Computed values

Task: estimate the PBE+D3(BJ) result for a sheet of Ga8Se5S3 (space group Cm) (1 layer).
Answer: mean distance to the closest neighbouring atom 2.412 angstrom, vertical distance between the top and bottom atoms 4.918 angstrom, unit-cell edge length a 3.716 angstrom and cell parameter along the b axis 12.84 angstrom

Q: What does PBE+D3(BJ) give for a sheet of CuSnO2 (space group P4mm) (2 layers)?
A: The mean distance to the closest neighbouring atom is 2.024 angstrom, the vertical distance between the top and bottom atoms is 5.912 angstrom and the average layer-to-layer distance is 4.359 angstrom.

Q: What does DFT-PBEsol give for the (010) facet of orthorhombic dilithium cuprate (Li2CuO2) (space group Immm) (7.4-Å-thick slab)?
A: The mean distance to the closest neighbouring atom is 1.906 angstrom, the separation of the film's two opposite outermost atomic planes is 5.593 angstrom and the shortest interatomic distance is 1.872 angstrom.

Q: What does DFT-PBEsol give for rhombohedral AuAg3(11-20) (space group R-3m) (7.2-Å-thick slab)?
A: The mean distance to the closest neighbouring atom is 2.786 angstrom, the separation of the film's two opposite outermost atomic planes is 5.611 angstrom and the shortest interatomic distance is 2.756 angstrom.